Calculated properties

wurtzite AlN (P63mc), interstitial C, net spin 1 μB at charge +1 and 2 μB at charge 0; DD-r2SCAN (remark: the spin is unsure; such values missed their lab check); vertical emission energy if radiative (electron capture at charge +1): 2.35 eV; vertical photoionization energy (electron release from charge 0): 4.57 eV; vertical emission energy if radiative (hole capture at charge 0): 2.08 eV; vertical photoionization energy (hole release from charge +1): 4.30 eV
bare Ru(0001), reaction RuCpEt(CO)2 → Ru(C5H5)Et(CO)* + CO* (RuCpEt(CO)2 = dicarbonyl(cyclopentadienyl)(ethyl)ruthenium) at a full inhibitor layer of bis(dimethylamino)dimethylsilane (bound by SiMe2(NMe2)2 → SiC6H17N2* + ½ H2; 1.9 per nm²), less one molecule per cell,, 1.57 nm² cell; rev-vdW-DF2//r2SCAN+rVV10 (remark: not checked against measurements; an unconfirmed saddle); transition-state energy (relative to the separated reactants): -1.99 eV; activation barrier (from the adsorbed state): 0.03 eV; shift of the transition-state energy by the inhibitor (inhibited less uninhibited surface, each at its best site): 0.66 eV
the aqueous cleavage of the Si-C bond of SiF3-CH3 (a cluster model of a low-k organosilicate) by HF with H3O⁺, 3 further explicit waters, etchant at 1 mol/L, its parts already together, associative path; DLPNO-CCSD(T)/CBS//B3LYP-D4 plus ωB97M-V/SMD solvation (remark: this method missed its lab check); Gibbs energy barrier at 25 °C (largest rise from the reactants or any minimum reached first): 158.2 kJ/mol; log10 of the Eyring rate per bond in s⁻¹ (25 °C, 1 mol/L of preassociated etchant): -14.9
interstitial N2 in a-InGaZnO4 (cooling rate 270 K/ps), relative to N2 gas with E_F at the conduction band minimum, for a void-adjacent site whose q = 0 configuration is N2 bound end-on to Zn at 2.41 Å, distal N not metal-bound; HSE (remark: a learned potential made the glass; not checked against measurements; without dispersion; one site in one model; includes a lasting rearrangement of the glass); formation energy (charge 0): 1.49 eV
interfacial Mo at coincident Ru(0001)/low-quartz SiO2(0001) (O-terminated), 0.82 nm² of interface per solute atom, surface cell ratio 13:4, relative rotation 13.9°, residual SiO2 strain -0.9% / -0.9%; GGA-PBEsol (remark: not checked against measurements; an idealized interface, with no sites tried inside the SiO2); segregation energy from a substitutional site in bulk Ru (negative if bound) (most stable site): -1.14 eV
HF-mediated Si–N bond scission in the SiBN model cluster Si(NH2)3-NHBH2 in water, 3 additional explicit water molecules, 1 M etchant, associative mechanism; DLPNO-CCSD(T)/CBS//B3LYP-D4 plus ωB97M-V/SMD solvation (remark: this method missed its lab check; the change with temperature is unreliable; probably overstates the barrier, as another protonated group would leave first; ωB97M-V's Si-N barriers are far below those from measured etch rates); log10 of the Eyring rate per bond in s⁻¹ (80 °C, 1 mol/L of etchant): -1.8
the aqueous cleavage of the Si-O bond of Si(OSiH3)(OH)2-OSiH3 (a cluster model of SiO2) by NH2O⁻, 3 further explicit waters, etchant at 1 mol/L, associative path; ωB97M-V/C-PCM//B3LYP-D4 (remark: this method missed its lab check); Gibbs energy of the reactant complex relative to the separated reactants (25 °C): -36.7 kJ/mol; Gibbs energy of the first transition state relative to the separated reactants (Si-O forms, 25 °C): 17.0 kJ/mol; Gibbs energy of the intermediate relative to the separated reactants (adduct, 25 °C): -10.4 kJ/mol; Gibbs energy of the second transition state relative to the separated reactants (Si-O breaks, 25 °C): 22.7 kJ/mol; Gibbs energy of the product complex relative to the separated reactants (25 °C): -21.1 kJ/mol
amorphous Si3N4 surface with 4.3 NH2 nm⁻² and 4.3 NH nm⁻², reaction [C5HF6O2]* + Ru(tmm)(CO)3 → [C5HF6O2]Ru(tmm)(CO)2* + CO (Ru(tmm)(CO)3 = tricarbonyl(trimethylenemethane)ruthenium) at a full inhibitor layer of hexafluoroacetylacetone (enol) (bound by Hhfac + NH2* → C5HO2F6* + NH3; 1.7 per nm²), less one molecule per cell,, 1.16 nm² surface unit cell, gas-phase pressure of 10 Pa; transition-state theory on rev-vdW-DF2//r2SCAN+rVV10 (remark: not checked against measurements; its edge-sharing tetrahedra may be unusually reactive; one patch of a glass that a learned potential made; the slab has a lower form; with estimated vibrations); log10 of the net rate per site in s⁻¹, ignoring competing reactions (150 °C): -16.8; log10 of the net rate per site in s⁻¹, ignoring competing reactions (250 °C): -13.7; log10 of the net rate per site in s⁻¹, ignoring competing reactions (350 °C): -11.6
amorphous indium zinc oxide with an atomic In:Zn ratio of 1:1, Zn atom (bonded to 4 O; 3.32 Å from the defect) at an O vacancy (charge 0; the missing O was bonded to 2 In and 3 Zn; nearest metals Zn at 1.7 Å, In at 2.0 Å, Zn at 2.2 Å, Zn at 2.6 Å and In at 2.6 Å); r²SCAN (remark: such values missed their lab check; a learned potential made the glass); quadrupole coupling C_Q of ⁶⁷Zn: 16.0 MHz; field-gradient asymmetry η: 0.83
hydrogen–niobium neutral-atom pair in isolation, sign convention: + for a positive Nb end, state: lowest found; scalar-relativistic r2SCAN; dipole moment (1.2 Å apart): 1.18 D; dipole moment (1.3 Å apart): 1.31 D; dipole moment (1.4 Å apart): 1.45 D
gas-phase dissociation HNsBu2⁺ → NsBu2⁺ (rearranged) + H, parent molecule: di-sec-butylamine; ωB97M-V//ωB97X-D3(BJ) (remark: not checked against measurements); dissociation energy at 0 K: 0.80 eV
NH3 adsorbed on α-Al2O3(0001) fluorinated to 5.1 terminal (μ1) F and 5.1 bridging F per nm², undissociated, 0.73 molecules/nm²; RPBE-D3//r2SCAN+rVV10 (remark: not checked against measurements; a bond of the surface opens); adsorption energy (negative if bound): -1.44 eV